DFT results

Task: estimate the DD-PBE0 on HSE06 geometries result for Be replacing Al next to Si replacing Al in aluminum nitride AlN (charge +1, spin 1/2, about Cs symmetry, nucleus: N with 3 Al at 1.89 Å, with the most spin).
Answer: ¹⁴N Fermi contact hyperfine constant 21.3 MHz, nitrogen-14 anisotropic hyperfine parameter (A∥ − a)/2 35.3 MHz, ¹⁴N quadrupole coupling constant e²qQ/h 5.79 MHz and local spin population from Voronoi analysis 0.767 electrons